First-principles data

Calculations on atomic H adsorbed on Al-terminated NiAl(100) with optB88-vdW//rev-vdW-DF2 (remark: the same calculation in rev-vdW-DF2 missed its lab check) yield an energy of formation from H$_{2}$(g) of -0.56 eV.

With G0W0@ωB97X-D3(BJ)//ωB97X-D3(BJ), we obtain for gaseous Fe(CO)4(PMe3) (name: tetracarbonyl(trimethylphosphine)iron) (remark: not checked against measurements) a binding energy of the occupied level numbered 13 from the HOMO, degenerate sets counted once of 15.8 eV, a binding energy of the occupied level numbered 14 from the HOMO, degenerate sets counted once of 16.3 eV, a binding energy of the occupied level numbered 15 from the HOMO, degenerate sets counted once of 18.2 eV, a binding energy of the occupied level numbered 16 from the HOMO, degenerate sets counted once of 18.6 eV, a binding energy of the occupied level numbered 17 from the HOMO, degenerate sets counted once of 19.2 eV and a binding energy of the occupied level numbered 18 from the HOMO, degenerate sets counted once of 23.2 eV.

With rev-vdW-DF2, we obtain for SiH2Cl adsorbed on Si-terminated NbSi2(10-12) precovered with 7.8 CH3 per nm² (1.53 nm² cell) (remark: the surface itself rearranges; the layer rearranges into a higher form than its reference, and a lower one may exist; may include a further rebuilding of the surface) a minimum bond length from adsorbed-species silicon to surface niobium of 2.62 Å, a d$_{min}$(Si_ads-Si_surf) of 2.73 Å, a minimum bond length from adsorbed-species hydrogen to surface niobium of 1.88 Å, a max. Si-H bond length (adsorbate) of 1.70 Å and a d(Si–Cl) in the adsorbate of 2.17 Å.

With r2SCAN, we obtain for diffusion of the pair of substitutional P and a vacancy on Si sites along the (011) twin boundary in MnP-type NiSi (remark: not checked against measurements) a migration barrier along [100] of 1.56 eV, a migration barrier along [01$\bar{1}$] of 1.56 eV, a lowest-direction migration energy relative to bulk of 0.08 eV and a migration barrier in the easiest direction minus the bulk's, plus the segregation energy of -0.20 eV.

With r²SCAN on r²SCAN+rVV10 geometries, we obtain for the reaction Si-N + HBr → Si-Br + H-N of one molecule with one Si-N bond in Si$_{4}$O$_{5}$N$_{2}$ in non-crystalline form (one site chosen for a low-lying TS, d(Si–N) = 1.62 Å, ∠Si–N–Si = 142°, 4 N on the attacked Si, 2 Si on the leaving N) (remark: barely checked against measurements; a learned potential made the glass; probably about 0.2 eV too low, to judge by coupled cluster on molecules; the highest of 2 saddles; the attacked bond doesn't fully break) a TS energy (relative to the isolated molecule and bare glass) of 0.14 eV and a barrier to reaction from the molecule's energetically most favourable state beside the bond of 0.22 eV.

Calculations on a Si atom (bonded to 3 Si at 2.36 to 2.38 Å; 0.0 Å from the defect's centre; 0.5 Å into the Si from the interface) at a Si dangling bond (backed by three Si) (charge -1; 0.5 Å into the Si from the interface) in a stack of SiO$_{2}$/Si(001) under 1.5% biaxial compressive strain with r²SCAN ΔSCF on HSE06 geometries (remark: atoms' shifts narrowly missed their lab check; one small model of the interface; the frozen core made Si's shifts 12% too large in test molecules) yield a Si 2p core-level shift relative to the mean binding energy inside defect-free Si of -1.38 eV.

With rev-vdW-DF2, we obtain for an ordered monolayer of the thiol C4H10S (R-SH → RS* + ½ H2, R = butyl) on bare Re(0001) (3.81 molecules per nm², 1 per cell) (remark: this kind of calculation missed its lab check; such tilts were far too large) a polar angle of the tail axis measured from the substrate normal of 55 °.

Calculations on the reaction AlCH3(g) → AlCH3* (adsorption of a growth species) on clean In-adatom InN(0001)-(2×2) surface (surface cell area 1.30 nm²) with RPBE//r²SCAN+rVV10 (remark: not checked against measurements; its electronic state is in doubt) yield a ΔE$_{ads}$ (negative when energetically favorable) of -2.42 eV.

With r²SCAN+rVV10, we obtain for Zn/W co-substituted ZrO$_{2}$ (monoclinic, P21/c) with cation fractions of 6.25% and 6.25%, respectively (zero stress, one Zr$_{28}$Zn$_{2}$W$_{2}$O$_{64}$ special quasirandom structure (SQS)) an orientationally averaged static dielectric constant, clamped cell of 21.2, a smallest eigenvalue of the static ε$_{r}$ tensor at zero strain change of 17.3, a middle eigenvalue of the static dielectric tensor at fixed strain of 22.6 and an ε$_{max}$^S (static, largest principal value) of 23.9.

With rev-vdW-DF2, we obtain for Al(N(CH$_{3}$)$_{2}$)2/RuAl(110) (Al/Ru-terminated) a minimum bond length from adsorbed-species aluminum to surface ruthenium of 2.50 Å, a d$_{min}$(Al_ads-Al_surf) of 2.66 Å, a minimum bond length from adsorbed-species nitrogen to surface ruthenium of 2.32 Å, a max. C-H bond length (adsorbate) of 1.18 Å, a max. Al-N bond length (adsorbate) of 1.91 Å and a max. C-N bond length (adsorbate) of 1.47 Å.

With ωB97M-V//ωB97X-D3(BJ), we obtain for Sn(CH$_{3}$O)$_{2}$(CH$_{3}$)$_{2}$ + CH$_{3}$OH → Sn(CH$_{3}$O)$_{3}$(CH$_{3}$) + CH$_{4}$ (gas-phase protonolysis) a H(products) − H(reactants) at 298 K of -43.5 kJ/mol, a reaction free energy ΔG at 100 °C and 1 bar of -28.1 kJ/mol, a reaction free energy ΔG at 200 °C and 1 bar of -24.3 kJ/mol, a reaction free energy ΔG at 300 °C and 1 bar of -20.6 kJ/mol and a reaction free energy ΔG at 400 °C and 1 bar of -16.8 kJ/mol.

With HSE06 ΔSCF on r²SCAN+rVV10 geometries, we obtain for a surface As atom (bonded to 3 Ga, and to Ti of the adsorbate; 0.3 Å below the adsorbate-free surface's top heavy atom) beside the adsorbed product of the step TiCl4 → TiCl3* + Cl* on bare (110) face of GaAs (adsorbate coverage of 0.74 per nm²) (remark: its lab check passed, but had no case like this; its calibration, in a metal, may not carry over; the product may have lower forms) an As 3d5/2 binding energy (referenced to the vacuum level of the adsorbate-free surface, calibrated to one measured line) of 46.06 eV.

With HISS, we obtain for a Si vacancy with added 3 H near the interface of pseudomorphic Si0.75Ge0.25 on Si(001) (Si$_{0.75}$Ge$_{0.25}$ side of interface 1, d = 3.4 Å) (remark: one site in one model; shallow levels aren't counted) a stable charge state q at E$_{F}$ = E$_{V}$ (Si$_{0.75}$Ge$_{0.25}$) of 1 e and a stable charge state for the Fermi level at the Si$_{0.75}$Ge$_{0.25}$ conduction band minimum of -1 e.

With HSE06, we obtain for H interstitial near the Si$_{2}$N$_{2}$O–Si(001) interface (d = 1.0 Å into Si from interface 1, 1-fold Si coordination for q = +1, 1-fold for q = -1) (remark: one site in one model; one charge is only metastable; includes a wider rearrangement of the stack; this method missed its lab check) a thermodynamic charge-state transition energy (+1/0) from the top of the silicon valence band of 3.23 eV, a separation of the Si conduction-band bottom from the +1/0 charge-state transition level, E$_{CBM}$ − ε of -2.10 eV, a +1/0 trap level above the valence band edge of amorphous Si$_{2}$N$_{2}$O of 4.73 eV and an E$_{C}$ − E$_{t}$ (+1/0, a-Si$_{2}$N$_{2}$O) of 0.28 eV.

Calculations on a suspended (112)-oriented film, 1.83 nm in thickness, of Al$_{3}$Ti [I4/mmm] (TiAl3-type structure, 8 atomic layers, 300 K, conduction along [11$\bar{1}$]) with RPBE on rescaled r²SCAN geometries (remark: not checked against measurements; functionals differ widely on its moments) yield a G$_{ball}$/W (ΔE$_{F}$ = -0.2 eV) of 10.8 G₀/nm, a G$_{ball}$/W (ΔE$_{F}$ = -0.1 eV) of 8.93 G₀/nm, a G$_{ball}$/W (ΔE$_{F}$ = +0.1 eV) of 8.57 G₀/nm and a G$_{ball}$/W (ΔE$_{F}$ = +0.2 eV) of 8.13 G₀/nm.

With r²SCAN on r²SCAN+rVV10 geometries, we obtain for a free-standing (-111) film of 6 cation layers cut from monoclinic (P21/c) Hf0.5Zr0.5O2 (Hf and Zr in alternate planes, bare, doped with 1 La for Hf and 1 F for O per 44 Å² cell, dopants in the second cation layer) (remark: the same calculation in r2SCAN+rVV10 missed its lab check) a segregation energy relative to the film center (negative if favorable) of -0.029 eV per La.

Calculations on a single In atom adsorbed at an A-type, square-microfaceted step of Au(111) with transition-state theory on r²SCAN+rVV10 (remark: this method missed its lab check on barriers; the prefactor is assumed, and may be tenfold off) yield a per-path rate constant for interlayer exchange down the step at 25 °C of 2e+10 s⁻¹ and a per-path rate constant for interlayer exchange down the step at 100 °C of 4.3e+10 s⁻¹.

With PBE0-D3(BJ)//ωB97X-D3(BJ), we obtain for the vapor-phase protolysis CrO$_{2}$Cl$_{2}$ + HN(CH$_{3}$)$_{2}$ -> CrO$_{2}$(N(CH$_{3}$)$_{2}$)Cl + HCl (remark: the same calculation in ωB97M-V missed its lab check on transition metals' reaction enthalpies) a H(products) − H(reactants) at 298 K of -27.1 kJ/mol.

Calculations on gaseous Ti(allyl)Cl3 (name: (allyl)trichlorotitanium) with binary-encounter-Bethe (BEB) theory on G0W0 levels//ωB97X-D3(BJ) (remark: not checked against measurements) yield an electron collisional ionisation rate coefficient in a Maxwellian plasma with kT_e = 2 eV of 4.9e-16 m³/s, an electron collisional ionisation rate coefficient in a Maxwellian plasma with kT_e = 3 eV of 4.3e-15 m³/s, an electron collisional ionisation rate coefficient in a Maxwellian plasma with kT_e = 5 eV of 2.9e-14 m³/s and an electron collisional ionisation rate coefficient in a Maxwellian plasma with kT_e = 10 eV of 1.5e-13 m³/s.

With RPBE on rescaled r²SCAN geometries, we obtain for interstitial S in Ta2N [P-31m] (most stable site, S taken from H2S with release of H2) (remark: not checked against measurements; the lowest interstitial has a host atom off its site, which may take a high barrier to reach; in the undisturbed crystal it would dissolve less, bind to vacancies more strongly and perhaps move faster) a heat of solution without zero-point correction of 3.22 eV and a ZPE-corrected solution energy (ZPE from r2SCAN) of 3.17 eV.

With LAK on r²SCAN geometries, we obtain for an O atom (bonded to 3 In and 1 Zn; 2.71 Å from the defect) at an O vacancy with one H 3.7 Å away (charge -1; as H on metal; the missing O was bonded to 3 In; the metals nearest to the vacant site are In at 1.9 Å, In at 2.0 Å, In at 2.4 Å, In at 2.7 Å and Zn at 4.0 Å) in amorphous ternary oxide containing indium and zinc in a mole ratio of 5 to 1 (remark: such values missed their lab check; a learned potential made the glass; the structure isn't a minimum in HSE06; it may ionize in a larger cell; metals trap two of the electrons, and in HSE06 such forms are almost never as stable as charge +1) a ¹⁷O NMR quadrupolar coupling parameter C_Q of 3.63 MHz.

Calculations on a hydrogen–hydrogen defect pair ($\mathrm{H_{i}}$–$\mathrm{H_{i}}$) in C-type Y$_{2}$O$_{3}$ (charge +1, spin 1/2, about C1 symmetry, nucleus: Y with 6 O at 2.28 to 2.30 Å and 1 H at 2.44 Å, 2.44 Å from the atom with the most spin) with r²SCAN on HSE06 geometries (remark: this charge is never the stable one; the isotropic part lacks core polarization) yield a ⁸⁹Y Fermi contact coupling a$_{iso}$ of 8.80 MHz and a ⁸⁹Y dipolar hyperfine coupling constant T (A∥ = A$_{iso}$ + 2T) of -0.21 MHz.

With HSE06 on r²SCAN geometries, we obtain for a Ga atom (bonded to 4 O; 3.39 Å from the defect) at an O vacancy (charge 0; the missing O was bonded to 2 Ga and 1 Zn; nearest metals Zn at 1.4 Å, Ga at 1.7 Å, Ga at 3.0 Å, Ga at 3.1 Å and Ga at 3.4 Å) in amorphous ternary oxide containing gallium and zinc in a mole ratio of 1 to 1 (remark: such values missed their lab check; a learned potential made the glass; the sign means little, as η is near 1) a NQCC C_Q for Ga-71 of -19.3 MHz.

Calculations on C on Ge's site next to a vacancy of Ge in diamond-cubic Ge [Fd-3m] (in its lowest form at each charge) with DD-r²SCAN (remark: the spin is unsure) yield a (2−/−) thermodynamic transition level above the valence band edge of 0.42 eV, a pressure coefficient of the (-1/-2) transition level relative to the valence band maximum of -3 meV/GPa and a rate of change with pressure of E$_{C}$ − E$_{T}$ for the (-1/-2) level of 52 meV/GPa.

With HSE06 on r²SCAN+rVV10 geometries, we obtain for a free-standing (010) film of 6 cation layers cut from non-polar orthorhombic (Pbcn) Hf0.5Zr0.5O2 (indexed on a 4.9 × 5.7 × 5.2 Å cell, Hf and Zr in alternate planes, with 1 H2O taken up on each face per 26 Å² cell) (remark: not checked against measurements; it may have no barrier to the lower form; sensitive to the arrangement of H; only metastable; the k-mesh can miss a band edge) a bulk-referenced EA on the higher-vacuum-level side of the slab of 1.97 eV and a bulk-referenced electron affinity (lower-vacuum-level side) of 1.45 eV.

Calculations on an In atom (neighbours O at 2.13, 2.15, 2.16, 2.20 and 2.22 Å; H at 1.88 Å; nearest metal Ga at 3.08 Å; 1.88 Å from the defect) at an O vacancy holding two H (charge +2; as one H on metal and a hydroxyl; the missing O was bonded to 2 In and 1 Ga; nearest metals In at 2.0 Å, In at 2.1 Å, Ga at 2.8 Å, Ga at 3.0 Å and Ga at 3.4 Å) in a-InGaZnO (In:Ga:Zn = 3:2:1) with r2SCAN (remark: not checked against measurements; a learned potential made the glass; without the cell's charged background, about 0.2 eV higher per unit of positive charge; with the core hole its sign may differ) yield an initial-state In 1s binding energy relative to the average for indium in the defect-free film of -0.01 eV and an initial-state ΔBE(In 1s) vs. the same atom without the defect of 0.27 eV.

Calculations on the etch step *PH + HCl(g) → Cl (on 1 In) + *PH-H (HCl splitting its H-Cl bond; once the site has reacted with 1 HCl) on bare (110)-oriented InP substrate (1.47 nm² supercell) with transition-state theory on rev-vdW-DF2//r²SCAN+rVV10 (remark: not checked against measurements; a barrierless path may exist) yield a log₁₀[r(1 Torr, 250 °C)/s⁻¹] for reaction from the gas phase (r per free site) of 3.5, a log₁₀[r(1 Torr, 600 °C)/s⁻¹] for reaction from the gas phase (r per free site) of 3.4, a log10 of the forward rate constant (s⁻¹) at 25 °C, starting from the adsorbed reactant of 0.3, a log10 of the forward rate constant (s⁻¹) at 250 °C, starting from the adsorbed reactant of 5.8 and a log10 of the forward rate constant (s⁻¹) at 600 °C, starting from the adsorbed reactant of 8.8.

With r²SCAN+rVV10, we obtain for a supported Ru_2 cluster on NH$_{2}$- and NH-covered β-Si$_{3}$N$_{4}$(10$\bar{1}$0) (4.5 and 4.5 per nm², respectively) (remark: this method missed its lab check; reactions weren't searched for, so a lower one may exist) an energy of the surface-bond-breaking configuration relative to the lowest-energy intact configuration of -1.14 eV.

Calculations on the gas-phase dissociation Ru(NH2)(hfac)(CO)2 → Ru(NH2)(hfac)(CO) + CO (hfac: hexafluoroacetylacetonato) with B2GP-PLYP-D3(BJ)//ωB97X-D3(BJ) (remark: not checked against measurements; a ground state's spin is unsure) yield a bond dissociation energy at 0 K of 1.76 eV.

With HSE06, we obtain for a molybdenum dopant on a silicon site (MoSi) in Si$_{2}$CN$_{4}$ [Aea2] an E$_{ZPL}$ (hole capture, initial charge -1) of 3.73 eV, a d$_{FC}$ (hole capture, initial charge state -1) of 1.21 eV, an avg. phonon energy (h⁺ capture at q = -1) of 88 meV, a classical hole capture barrier from the configuration coordinate diagram (initial charge -1) of 1.33 eV, a luminescence peak if a centre of charge -1 captures a hole radiatively of 2.53 eV and a FWHM at 300 K of the luminescence from hole capture by a centre of charge -1 of 0.79 eV.

With PBEsol at r²SCAN's lattice, we obtain for a hydrogen–nitrogen defect pair ($\mathrm{H_{i}}$–$\mathrm{N_{O}}$) in rutile SnO$_{2}$ [P4$_{2}$/mnm] (charge 0, Cs symmetry, local vibrational mode: the highest of 4, mainly a stretch of N-H) a vibrational frequency in the harmonic approximation of 3203 cm⁻¹.

With r2SCAN, we obtain for a Zn atom (bonded to 4 O; 4.00 Å from the defect) at interstitial H (charge +1; as a hydroxyl; nearest metals In at 2.6 Å, In at 2.7 Å, In at 2.8 Å, In at 2.9 Å and Ga at 3.1 Å) in a-InGaZnO (In:Ga:Zn = 4:2:3) (remark: not checked against measurements; a learned potential made the glass; without the cell's charged background, about 0.2 eV higher per unit of positive charge; with the core hole its sign may differ) an initial-state Zn 1s binding energy relative to the average for zinc in the defect-free film of 0.14 eV and an initial-state ΔBE(Zn 1s) vs. the same atom without the defect of 0.03 eV.